{"formula": "YCuSnSe3", "sg": "P2_1/m", "xc": "DFT-r2SCAN", "electron mass (at 23° from [101]) [m_e]": 0.26, "electron mass (along b) [m_e]": 0.97, "electron mass (at 7° from [10−1]) [m_e]": 2.7}
{"formula": "Ag3MnSc3S8", "sg": "R-3m", "xc": "DFT-r2SCAN", "electron mass (in the ab plane) [m_e]": 0.73, "electron mass (along c) [m_e]": 4.5}